HCl-assisted H$_2$O$_2$ oxidation of the Si-Si bond of the Si model cluster SiH(SiH$_3$)$_2$-SiH$_3$ in aqueous solution, 3 additional explicit water molecules, 1 M preassociated etchant, single-step oxidation
functional: ωB97M-V/SMD//B3LYP-D4
remark: this method missed its lab check
relative Gibbs energy of the TS referenced to separated reactants (2 Si-O bonds formed, Si-Si bond broken, O-O bond broken, 2 H transferred, 25 °C): 142.0 kJ/mol